Computed values

crystal & symmetry & system & theory & remark & result \\
\hline
LaSi$_2$ (lanthanum disilicide) & I4$_1$/amd & vacant La site neighboring a C interstitial (Va$_\text{La}$–C$_\text{i}$) & RPBE & not checked against measurements & formation energy relative to the most stable C site in the extreme La-rich limit, where a native defect has zero formation energy 2.52 eV; formation energy relative to the most stable C site in the extreme Si-rich limit, where a native defect has zero formation energy 0.00 eV; ΔE$_f$ relative to the most stable C site (midpoint chemical potentials) 1.01 eV \\
a shorted capacitor of polar (Pca21) HfO2 (111) between Ru(0001) electrodes & - & 6 cation planes thick, hcp Ru strained to fit the film, abrupt single-domain model, polarization counted from cubic fluorite, with 1/2 O added and 1/2 H added for each outermost cation at its top interface, polarized toward the top interface & TASK on r²SCAN+rVV10 geometries & the same calculation in HSE06 missed its lab check & electron SBH at the interface on the tail side of the polarization vector 2.66 eV; φ$_{Bn}$ at the interface where P points from the film into the electrode 2.95 eV; hole Schottky barrier height with polarization pointing away from the interface 3.18 eV; hole injection barrier at the electrode to which the polarization points 2.89 eV \\
clean monoclinic ZrO$_2$($\bar{1}$11) substrate after Cr(CO)$_6$ adsorption & - & coverage 0.75 × 10¹⁴ cm⁻², molecular state & HSE06-D3//r²SCAN+rVV10 & not checked against measurements & adsorption energy (negative if bound) -1.56 eV \\
anatase TiO$_2$(101) fluorinated to 5.2 terminal and 5.2 bridging F per nm² & - & Si atom (in H2ISi; bonded to 2 H and I, and to F of the surface) of reacted SiH2I2 (split into FH2ISi (with F from the slab, with no bond to the surface) and I (on Ti)), 0.86 nm⁻² coverage & r²SCAN on r²SCAN+rVV10 geometries & other products may be lower & net Bader charge of the silicon atom in the ground state 2.70 e; net Bader charge of the core-ionized silicon atom, core-hole charge included 1.76 e; number of electrons gained by the adsorbate on core-hole formation from Bader analysis, which overestimates the charge transfer 0.23 \\
clean m-HfO$_2$(001) & - & Cl atom (bonded to Ti, and to 2 Hf of the surface) of intact adsorbed TiCl4, 0.95 nm⁻² coverage & PBEsol ΔSCF on r²SCAN+rVV10 geometries & its lab check passed, but had no case like this; the surface is metastable, as it has a lower form; at best metastable, as a reacted form is lower & Cl 2p3/2 binding energy (referenced to the vacuum level of the adsorbate-free surface, calibrated to one measured line) 204.91 eV \\
initially bare Au(100), after adsorbing 3.0 Cl per nm² & - & reaction Cl(g) → Cl(surface), 1.34 nm² cell & rev-vdW-DF2//r²SCAN+rVV10 & r2SCAN+rVV10 missed its lab check & cumulative average reaction energy up to this coverage, starting from zero -2.72 eV \\
SiHCl$_3$ adsorbate on the CoSi(100) slab with mixed Co–Si termination and a pre-existing Cl adlayer of 8.5 atoms/nm² & - & 1.17 nm² of surface per periodic cell & RPBE//rev-vdW-DF2 & the same calculation in rev-vdW-DF2 missed its lab check on clean surfaces; the surface itself rearranges & adsorption energy E$_{ads}$ (negative = bound) 0.21 eV \\
alpha-quartz silicon(IV) oxide & - & S substituting for O neighboring S substituting for O (S$_\text{O}$–S$_\text{O}$), charge +1, spin 1/2, about C2 symmetry, nucleus: O with 2 Si at 1.60 to 1.62 Å, 3.08 Å from the atom with the most spin, mean of 2 alike & r²SCAN on HSE06 geometries & in a test radical the isotropic part was over 25% off the all-electron value & isotropic ¹⁷O HFCC 0.72 MHz; axial component of the ¹⁷O hyperfine tensor, (A∥ − A$_{iso}$)/2 -0.46 MHz \\
reaction Co(Me-amd)2* → Co(Me-amd)* + Me-amd* on Co/Si-terminated CoSi2(110) & - & Me-amd: N,N'-dimethylacetamidinate & rev-vdW-DF2 & DFT didn't follow the whole path & Co-N bond length in the transition state (breaking bond) 1.96 Å; imaginary frequency of the transition state (magnitude, rigid slab) 85 cm⁻¹; Q$_{ads}$^TS (Bader, net) -1.80 e; zero-point energy correction to the forward activation energy -0.01 eV \\
gas-phase dissociation CoCp(NCMe) → Co(NCMe) + Cp & - & NCMe: acetonitrile & PBE0-D3(BJ)//ωB97X-D3(BJ) & not checked against measurements; a ground state's spin is unsure & bond dissociation energy at 0 K 3.78 eV \\
reaction Ni(CO)4* → Ni(CO)3* + CO* on Ni-terminated δ-Ni2Si(100) (axes b < a < c) precovered with 7.6 H per nm² & - & 1.05 nm² of surface per periodic cell & optB88-vdW//rev-vdW-DF2 & the same calculation in rev-vdW-DF2 missed its lab check on clean surfaces' barriers; the layer rearranges into a higher form than its reference, and a lower one may exist; an adsorbed state may be short-lived; it may split as it lands; the barrier may be too high, as the path starts above the reactants' lowest state & transition-state energy relative to the adsorbed reactant 0.55 eV \\
cubic yttrium sesquioxide & Ia$\bar{3}$ & Ge substituting for Y neighboring Al substituting for Y (Ge$_\text{Y}$–Al$_\text{Y}$), charge -1, C1 symmetry, local vibrational mode: the 3rd highest of 3 found about its light atoms, mostly of atoms other than the defect's Al & r2SCAN & may lie within the host's longitudinal optical band & mode kinetic energy fraction on O at 1.84 Å from the defect's Al 0.18; fractional contribution of a nearby oxygen atom to the kinetic energy of the mode (greater of 2 such contributions) 0.16; fractional contribution of a nearby oxygen atom to the kinetic energy of the mode (lesser of 2 such contributions) 0.10; mode kinetic energy fraction on the defect Al 0.08; mode kinetic energy fraction on O at 1.80 Å from the defect's Al 0.06 \\
anatase TiO2 with 1 Lu for Ti and 1 interstitial H in 16 formula units & - & lowest arrangement found, stress-free, space group Pm & PBEsol & not checked against measurements & softest optical mode frequency at Γ (49 atoms per cell, LO-TO splitting not included) 59 cm⁻¹; frequency of the highest zone-center optical mode (49 atoms per cell, no LO/TO splitting) 3414 cm⁻¹ \\
isolated In adatom at the B-type step (triangular microfacet) on Pd(111) & - & - & PBEsol & the program warned about an electronic state & total-energy difference, adatom at the base of the step minus adatom on the terrace -0.757 eV \\
Ti$_2$AlC & P6$_3$/mmc & La substituting for Ti (La$_\text{Ti}$) & r2SCAN & not checked against measurements & La impurity formation energy, referenced to bulk La and bulk Ti 2.92 eV \\
low-density a-InGaZnO$_4$ (ρ = 5.53 g/cm³) & - & Ga atom (bonded to 4 O; 3.16 Å from the defect) at interstitial H (charge +1; as a hydroxyl; nearest metals Zn at 2.4 Å, Ga at 2.7 Å, Zn at 2.8 Å, Ga at 2.8 Å and Zn at 2.9 Å) & r2SCAN & not checked against measurements; a learned potential made the glass; without the cell's charged background, about 0.2 eV higher per unit of positive charge; with the core hole its sign may differ & Ga 1s BE shift (initial state only) vs. mean Ga BE of the defect-free film 0.16 eV; initial-state Ga 1s core-level binding energy shift relative to the same atom in the defect-free structure 0.03 eV \\